Computed values

- trigonal Si2SbAsTe5 [#156], on the lattice of Ge2SbAsTe5: rev-vdW-DF2 mean distance to the nearest neighbour 2.935 Å, mean distance from the Si site to its 6 nearest neighbours 2.938 Å
- monoclinic W2SSe3 [#12], +3% shear strain between [010] and [100]: r²SCAN+D3(BJ) mean distance to the nearest neighbour 2.466 Å, shortest distance from W to its first shell of neighbours 2.405 Å, longest distance from W to its first shell of neighbours 2.536 Å
- Ge2SSe, 2D slab, +2.4% biaxial strain in its plane: DFT (PBEsol) mean distance to the nearest neighbour 2.433 Å, height between the outermost atoms 2.468 Å, shortest distance from Ge to its first shell of neighbours 2.360 Å, longest distance from Ge to its first shell of neighbours 3.090 Å
- hexagonal CoCu2Ag [#187], on the lattice of AgCu2Al: DFT (PBEsol) mean distance to the nearest neighbour 2.557 Å, mean distance from the Co site to its 12 nearest neighbours 2.628 Å
- monoclinic Sn3SiGe4 [#8], +1% biaxial strain in the (001) plane, other dimensions held: DFT (PBE) mean distance to the nearest neighbour 2.560 Å, shortest distance from Sn to its first shell of neighbours 2.624 Å, longest distance from Sn to its first shell of neighbours 2.826 Å
- Ga2TiO5 [C2/c], +1.6% uniaxial strain along [010], other dimensions held: DFT (PBE) mean distance to the nearest neighbour 1.942 Å, shortest distance from O to its first shell of neighbours 1.891 Å, longest distance from O to its first shell of neighbours 2.149 Å
- rhombohedral Mo6LuS8 [#148], +2.4% biaxial strain in the (0001) plane, other dimensions held: DFT-LDA mean distance to the nearest neighbour 2.419 Å, shortest distance from S to its first shell of neighbours 2.394 Å, longest distance from S to its first shell of neighbours 2.619 Å
- AlAs, -3% uniaxial strain along [111], other dimensions held: DFT (PBE) mean distance to the nearest neighbour 2.439 Å, shortest distance from Al to its first shell of neighbours 2.439 Å, longest distance from Al to its first shell of neighbours 2.464 Å
- W2V2S5Te3 [Cm], +2.4% biaxial strain in the (100) plane, other dimensions held: r²SCAN+D3(BJ) mean distance to the nearest neighbour 2.461 Å, shortest distance from Te to its first shell of neighbours 2.713 Å, longest distance from Te to its first shell of neighbours 2.756 Å
- orthorhombic PdCo4 [#63], +3% uniaxial strain along [100], other dimensions held: DFT (PBE) mean distance to the nearest neighbour 2.494 Å, shortest distance from Co to its first shell of neighbours 2.467 Å, longest distance from Co to its first shell of neighbours 3.119 Å
- monoclinic Ni3PtSi4 [#6], +3% uniaxial strain along [010], other dimensions held: DFT (PBE) mean distance to the nearest neighbour 2.337 Å, shortest distance from Pt to its first shell of neighbours 2.397 Å, longest distance from Pt to its first shell of neighbours 2.838 Å
- monoclinic CdGe2SiS5 [#8], on the lattice of PbGe2SiS5: DFT (PBE) mean distance to the nearest neighbour 2.393 Å, mean distance from the Cd site to its 6 nearest neighbours 2.846 Å
- trigonal Ga2InPAs2 [#156], -3.6% uniaxial strain along [1-100], other dimensions held: DFT (PBE) mean distance to the nearest neighbour 2.442 Å, shortest distance from P to its first shell of neighbours 2.377 Å, longest distance from P to its first shell of neighbours 2.452 Å
- BiSbSe2Te, 2D slab, -2% biaxial strain in its plane: r2SCAN meta-GGA mean distance to the nearest neighbour 2.888 Å, height between the outermost atoms 7.349 Å, shortest distance from Sb to its first shell of neighbours 2.800 Å, longest distance from Sb to its first shell of neighbours 3.146 Å
- Na3HF2 [C2/m], +1.6% uniaxial strain along [100], other dimensions held: DFT (PBE) mean distance to the nearest neighbour 2.358 Å, shortest distance from F to its first shell of neighbours 2.351 Å, longest distance from F to its first shell of neighbours 2.393 Å
- hexagonal AlRh3 [#187], on the lattice of Co3Al: DFT (PBEsol) mean distance to the nearest neighbour 2.401 Å, mean distance from the Rh site to its 12 nearest neighbours 2.520 Å
- rhombohedral ZnGaInO4 [#160], +1% uniaxial strain along [11-20], other dimensions held: DFT (PBE) mean distance to the nearest neighbour 2.016 Å, shortest distance from In to its first shell of neighbours 2.219 Å, longest distance from In to its first shell of neighbours 2.232 Å
- hexagonal TaC [#187], on the lattice of TaN: DFT (PBEsol) mean distance to the nearest neighbour 2.216 Å, mean distance from the C site to its 6 nearest neighbours 2.216 Å
- 21R-SiC, +4.5% shear strain between [11-20] and [1-100]: DFT (PBEsol) mean distance to the nearest neighbour 1.873 Å, shortest distance from Si to its first shell of neighbours 1.872 Å, longest distance from Si to its first shell of neighbours 1.904 Å
- cubic AgScO3 [#221], on the lattice of LaAgO3: DFT (PBEsol) mean distance to the nearest neighbour 2.183 Å, mean distance from the Sc site to its 12 nearest neighbours 2.851 Å
- monoclinic Ti3HfO8 [#12], +2% biaxial strain in the (100) plane, other dimensions held: DFT (PBEsol) mean distance to the nearest neighbour 1.984 Å, shortest distance from Ti to its first shell of neighbours 1.962 Å, longest distance from Ti to its first shell of neighbours 2.044 Å
- orthorhombic GePN3 [#38], on the lattice of SnPN3: DFT (PBE) mean distance to the nearest neighbour 1.768 Å, mean distance from the Ge site to its 5 nearest neighbours 2.038 Å
- orthorhombic Ga2BP3 [#44], +3% biaxial strain in the (001) plane, other dimensions held: DFT (PBEsol) mean distance to the nearest neighbour 2.141 Å, shortest distance from Ga to its first shell of neighbours 2.352 Å, longest distance from Ga to its first shell of neighbours 2.400 Å
- PbFe2OS2 [Pmmn], on the lattice of BaFe2OS2: DFT (PBEsol) mean distance to the nearest neighbour 2.152 Å, mean distance from the Pb site to its 2 nearest neighbours 2.460 Å